Within r2SCAN, regular network O atom close to the interface of amorphous HfO<sub>2</sub> on amorphous InGa<sub>3</sub>Zn<sub>2</sub>O<sub>8</sub> (6.3 Å into the amorphous InGa3Zn2O8 from interface 2, total charge +1, reaction: O-H → H on another O, sought towards the channel's middle) (remark: one path at one site in one model; the start is hardly a minimum; the reactants have a lower arrangement; not checked against measurements) is found to have an energy barrier from the initial state to the transition state of 0.00 eV.
Within transition-state theory on CCSD(T)//PBE0-D3(BJ), the gas-phase reaction BCl3 + NH3 → BCl2(NH2) + HCl (remark: not checked against measurements; the barrier from the reactants' complex may be much higher) is found to have a log10 k<sub>eff</sub> (s⁻¹) per molecule at 100 Pa co-reactant pressure and 200 °C of 0.0, a log10 k<sub>eff</sub> (s⁻¹) per molecule at 100 Pa co-reactant pressure and 300 °C of 0.5 and a log10 k<sub>eff</sub> (s⁻¹) per molecule at 100 Pa co-reactant pressure and 400 °C of 0.9.
Within ωB97X-D3(BJ), the initial complex formed between W(CO)<sub>5</sub> and NH<sub>3</sub> in the gas phase before the oxidative-addition step that yields WH(NH<sub>2</sub>)(CO)<sub>5</sub> (in the singlet electronic state) is found to have an entropy difference ΔS vs. free reactants (298 K, 1 bar) of -137.0 J/(mol K) and a sum of Hirshfeld charges on the atoms of the first reactant of -0.27 e.
one additional F atom incorporated in an amorphous WSi<sub>2</sub> matrix (one simulation cell, energetically preferred site, three Si atoms at 1.64, 2.47 and 2.76 Å, ZPE neglected) was studied in r2SCAN (remark: not checked against measurements; a most stable site has a host atom moved to another place, and a lower one may have been missed; a learned potential made the glass), where its E<sub>sol</sub> (most stable site, per atom, vs. F<sub>2</sub> gas) equals -2.92 eV.